DFT results

According to r2SCAN, SrAuSi (I-4m2) has a (ρλ)_c of 24.95 10⁻¹⁶ Ω m².
At the r2SCAN level, LaYAl2 (P4/mmm) shows a (ρλ)_c of 27.47 10⁻¹⁶ Ω m².